Computed values

Within HSE06, the neutral Al vacancy (next to 1 As and 3 P) in Al2 As1 In2 P3 in Cm (supercell size: 32 atoms, reference: pure elements) (remark: doubtful: it includes the strain energy of another functional's geometry) is found to have a formation energy E$_f$ of 3.98 eV.